Calculated properties

Within SevenNet-l3i5 (machine-learned potential), Mg2AgGaSe2S2 (Fmm2) is found to have a K0 of 50 GPa.
The (100) surface of orthorhombic ZnSnN2 (Pna21) (8.8 Å film) was studied in HSE12s (remark: doubtful: it includes the strain energy of another functional's geometry), where its surface formation energy equals 1.70 J/m².
The (001) surface plane of magnesium bismuth oxide MgBi2O6 (P4_2/mnm) (t_film = 19.6 Å) was studied in HSE06, where its ionisation energy equals 7.76 eV.
Within PBEsol, intermetallic VMnFeAl (F-43m) (remark: without LO-TO splitting) is found to have an ω_max(Γ) of 386 cm⁻¹.
Within PET-OMat-S (machine-learned potential), the scandium nickel aluminum nitride ScNiAlN (P4/nmm) is found to have an elastic modulus C44 of 71.72 GPa, a Poisson's ratio (Voigt–Reuss–Hill average) of 0.312, an isotropic aggregate VP of 6.849 km/s, a transverse sound velocity vt of the polycrystalline aggregate of 3.580 km/s and a θD from the mean sound velocity of 506.8 K.
The (110) surface of HfGe2 (Cmcm) (3.7 Å film) was studied in HSE06, where its calculated energy band gap equals 0.00 eV. Measurements on bulk HfGe2 (Cmcm) find a band gap of 0 eV (a metal, no gap).
The (110) surface plane of L21 CeCu2In (t_film = 4.7 Å) was studied in PBEsol, where its surface formation energy equals 1.29 J/m².
The (100) surface of In5P3Sb2 (C2) (9.7 Å film) was studied in PBEsol, where its surface formation energy equals 0.69 J/m².
Within PBEsol+SOC, rhenium at the cadmium position (Re_{Cd}) in cadmium telluride CdTe (1 of 16 replaced) (remark: doubtful) is found to have a net spin magnetic moment per cell of 0.765 Bohr magnetons, a largest local magnetic moment (spin contribution) of 0.419 Bohr magnetons and a largest single-atom μ_orb (magnitude) of 0.088 Bohr magnetons.
The (110) surface of HfZr3VN5 (I4mm) (6.7 Å film) was studied in HSE12s (remark: not the ground state; doubtful: this k-mesh is coarse for a metal), where its electron work function equals 2.09 eV.
Within HSE06, manganese at the chromium position (Mn_{Cr}) (3-fold site) in chromium carbide Cr23C6 (Fm-3m) (1 of 23 replaced) is found to have an average DOS within approximately ±0.4 eV of the Fermi level of 0.509 states/eV per atom.
Within HSE06, In2S2Se (C2/c) is found to have a calculated minimum vertical band gap of 1.101 eV.
Within r2SCAN, a neutral zinc-site vacancy (V_{Zn}) (site 8 of 8) in ordered ZnS0.375Se0.5Te0.125 (Pm) (32-atom supercell, referenced to the pure elements) (remark: doubtful) is found to have an E_form of 3.16 eV.
Within HISS, the (100) surface plane of calcium hafnium oxide Ca2HfO4 (Pbam) (t_film = 11.4 Å) is found to have a calculated minimum vertical band gap of 4.382 eV.
Within HSE06, Bi2SeO6 (Ccce) is found to have a lattice constant a of 5.718 angstrom, a b of 15.22 angstrom, a lattice parameter c of 5.737 angstrom, a crystal density of 7.885 g/cm^3, an average nearest-neighbor distance of 1.941 angstrom and a minimum atomic pair distance r_min of 1.645 angstrom.
ordered InP0.25As0.5Sb0.25 (I-42m) was studied in PBEsol, where its formation energy equals -0.16 eV atom⁻¹.
Within mBEEF, antimony at the tin position (Sb_{Sn}) (site 2 of 3) in intermetallic CaPd6Sn6 (C2/m) (1 of 12 replaced) (remark: doubtful: it includes the strain energy of another functional's geometry) is found to have a substitution energy of 0.25 eV.
AgTaSeS2 (Cmcm) was studied in MS-PBEl (remark: doubtful: it includes the strain energy of another functional's geometry), where its formation energy equals -0.52 eV atom⁻¹.
The (001) surface plane of lanthanum vanadium oxide LaVO4 (I4_1/a) (t_film = 8.9 Å) was studied in HSE06, where its surface formation energy equals 0.62 J/m².
Within r2SCAN, the (110) surface plane of intermetallic Ti13Ni2 (P-1) (t_film = 8.3 Å) is found to have a surface formation energy of 2.20 J/m².
the calcium cobalt palladium germanide CaCoPdGe2 (I-4m2) was studied in PBEsol+DMFT, where its largest long-lived d-shell local moment in the paramagnetic state equals 0.424 Bohr magnetons and its maximum short-time (τ = 0) d-shell moment equals 1.458 Bohr magnetons.
intermetallic VPd3 (Pm-3m) was studied in HSE06, where its largest local magnetic moment (spin contribution) equals 2.213 Bohr magnetons.
Within HSE06, the (010) surface plane of ordered In0.2Ga0.2Al0.6Sb (Cm) (t_film = 6.6 Å) is found to have an average nearest-neighbor distance of 2.676 angstrom, a z_max − z_min of the slab's atomic positions of 5.139 angstrom and a minimum atomic pair distance r_min of 2.640 angstrom.
Within r2SCAN, the samarium thallium telluride SmTl9Te6 (I4/m) is found to have an average DOS within approximately ±0.4 eV of the Fermi level of 0.402 states/eV per atom, a degree of spin polarisation around EF of 41.95 % and a largest local magnetic moment (spin contribution) of 5.198 Bohr magnetons.
the scandium zirconium manganese antimonide Sc3Zr3MnSb2 (P-62m) was studied in r2SCAN+rVV10, where its average DOS within approximately ±0.4 eV of the Fermi level equals 0.840 states/eV per atom, its degree of spin polarisation around EF equals 33.96 % and its largest local magnetic moment (spin contribution) equals 3.030 Bohr magnetons.
Within LDA, Ba2GeO2Te2 (P2_1/m) (remark: doubtful) is found to have a direction-averaged hole mass mh (harmonic mean) of 0.731 m_e.
Within LDA, a neutral iodine-site vacancy (V_{I}) (site 1 of 3) in copper iodide CuI3 (P-1) (32-atom supercell) is found to have an average DOS within approximately ±0.4 eV of the Fermi level of 0.644 states/eV per atom.
Within LDA, the tin tantalum vanadium sulfide SnTaVS6 (Cm) (remark: doubtful: it includes the strain energy of another functional's geometry) is found to have a formation energy of -0.90 eV atom⁻¹.
Within PET-MAD-S 1.6+D3(BJ) (machine-learned potential), a neutral antimony-on-bismuth antisite defect (Sb_{Bi}) (site 3 of 3) in Sc2Bi3SbTe9 (P1) (30-atom supercell, referenced to the pure elements) is found to have an E_form of 0.29 eV.
The (110) surface plane of intermetallic Ta5W3 (P4/mmm) (t_film = 9.1 Å) was studied in SevenNet-l3i5 (machine-learned potential), where its surface formation energy equals 2.40 J/m².
Silicon at the oxygen position (Si_{O}) (6-fold site) in orthorhombic perovskite KNbO3 (1 of 18 replaced) was studied in HSE06 (remark: doubtful: differences from other cells or methods may come from unequal k-meshes, smearings or other settings), where its largest local magnetic moment (spin contribution) equals 0.711 Bohr magnetons.
Within HSE06, ZnY2GeN4 (Fmm2) is found to have an onset energy of strong light absorption (abs. coeff. 10/μm) of 3.681 eV, a R(589 nm) of 18.64 %, a n at 589 nm of 2.519, a k (589 nm) of 0.000, a n at 193 nm of 2.238 and a k (193 nm) of 1.754.